First-principles data

DFT (r2SCAN) run on hexagonal La6NiSn2 (P-62m) finished: bulk modulus B = 44 GPa
r2SCAN+rVV10 run on NbSe2Br2 (P-1) finished: bulk modulus B = 27 GPa
DFT (r2SCAN) run on ScFeCo (Imma) finished: bulk modulus B = 130 GPa
DFT (r2SCAN) run on Sr5TaN4F2 (Amm2) finished: bulk modulus B = 67 GPa
DFT (r2SCAN) run on columbite magnesium niobate finished: bulk modulus B = 150 GPa
DFT (r2SCAN) run on rhombohedral V6Mo (R-3) finished: bulk modulus B = 205 GPa
DFT (r2SCAN) run on K3BaCu7S6 (C2/m) finished: bulk modulus B = 41 GPa
DFT (r2SCAN) run on tetragonal ScHfZrIn (P4/nmm) finished: bulk modulus B = 88 GPa
DFT (r2SCAN) run on tetragonal ScCu2 (I4/mmm) finished: bulk modulus B = 112 GPa
DFT (r2SCAN) run on orthorhombic ordered Ta0.5Nb0.5B (Amm2) finished: bulk modulus B = 287 GPa
DFT (r2SCAN) run on cubic Ca19Ag8N7 (Fm-3m) finished: bulk modulus B = 48 GPa
DFT (r2SCAN) run on rhombohedral NbV2Mo2 (R-3m) finished: bulk modulus B = 217 GPa
DFT (r2SCAN) run on hexagonal Ti4InC2Bi (P-6m2) finished: bulk modulus B = 130 GPa
DFT (r2SCAN) run on rhombohedral strontium hexafluorotitanate (R-3m) finished: bulk modulus B = 68 GPa
DFT (r2SCAN) run on orthorhombic Y3Zn8Ga3 (Immm) finished: bulk modulus B = 84 GPa
DFT (r2SCAN) run on monoclinic Ti5Se8 (C2/m) finished: bulk modulus B = 60 GPa
DFT (r2SCAN) run on orthorhombic V5Ru3 (Cmmm) finished: bulk modulus B = 237 GPa
DFT (r2SCAN) run on monoclinic Bi2TeO6 (P2_1/c) finished: bulk modulus B = 31 GPa
DFT (r2SCAN) run on HoAlO3 (Pnma) finished: bulk modulus B = 216 GPa
DFT (r2SCAN) run on orthorhombic Fe3Pd2Pt (Cmmm) finished: bulk modulus B = 192 GPa
DFT (r2SCAN) run on Zr4CAs2N (P-3m1) finished: bulk modulus B = 174 GPa
r2SCAN+rVV10 run on tetragonal La5PS4 (I4/mmm) finished: bulk modulus B = 86 GPa
DFT (r2SCAN) run on arsenopyrite-type FeAsSe finished: bulk modulus B = 136 GPa
DFT (r2SCAN) run on ZnZrO3 (R-3c) finished: bulk modulus B = 195 GPa